With MACE-MPA-0 (machine-learned potential), we obtain for Nb at the Mo position (Nb_{Mo}) in B4 Fe2 Mo1 (space group Immm) (1/5 substitution) a substitution energy of -0.75 eV.

With GGA-PBE, we obtain for Fe substituting for Mn in rutile MnF2 (space group P42/mnm) (1 in 8) a substitution energy of 1.39 eV.

With SevenNet-l3i5 (machine-learned potential), we obtain for S at the N position (S_{N}) (site 2 of 3) in C1 Hf1 N3 Zr3 (space group R3m) (1/12 substitution) a substitution energy of 1.38 eV.

With PW91, we obtain for Zn at the Mg position (Zn_{Mg}) in ordered MgGa0.5Al1.5O4 (space group C2/m) (1/4 substitution) (remark: doubtful: it includes the strain energy of another functional's geometry) a substitution energy of 2.87 eV.

With GGA-PBE, we obtain for C substituting for P (next to 4 Ga) in Ga3AlP4 (space group P-4m2) (1 in 16) a substitution energy of 2.85 eV.

Calculations on Br substituting for Se in KNbSe2 (space group P63/mmc) (under -2% of biaxial strain in the (0001) plane, 1 in 16) with GGA-PBEsol (remark: doubtful: it includes the strain energy of another functional's geometry) yield a substitution energy of 1.36 eV.

With r2SCAN+rVV10, we obtain for Sn at the Al position (Sn_{Al}) in Al4 Cu1 Pt1 (space group I422) (1/16 substitution) (remark: doubtful: it includes the strain energy of another functional's geometry) a substitution energy of 0.68 eV.

Calculations on Zn at the Ni position (Zn_{Ni}) (site 2 of 2) in Co1 Ni2 Ru1 Si8 (space group P2/m) (1/4 substitution) with PET-OMat-S (machine-learned potential) yield a substitution energy of 2.41 eV.